Simulation summary

| compound | space group | system | theory | remark | result |
|---|---|---|---|---|---|
| GeSi2C2Sn | I-4m2, tetragonal | - | HISS | doubtful | calculated smallest direct gap 0.579 eV |
| RuFeNb6 | Pm-3, cubic | - | BEEF-vdW | - | density of states within about 0.2 eV of the Fermi level 0.793 states/eV per atom; shear modulus (Hill average) 71.98 GPa; Young's modulus (Hill average) 192.6 GPa; elastic constant C11 356.9 GPa; elastic constant C12 118.8 GPa; elastic constant C44 50.77 GPa |
| Ag3AsSe4 | P-43m, cubic | - | PBEsol | - | shear modulus (Hill average) 10.49 GPa; Young's modulus (Hill average) 29.68 GPa; elastic constant C11 65.38 GPa; elastic constant C12 54.32 GPa; elastic constant C44 16.08 GPa; Poisson's ratio (Hill average) 0.415 |
| Zr3PO | R-3, rhombohedral | R-3 ordered phase, 62% dissimilar pairs | SevenNet-l3i5 (machine-learned potential) | - | energy relative to the R-3 order with 25% unlike pairs 65.61 meV/atom |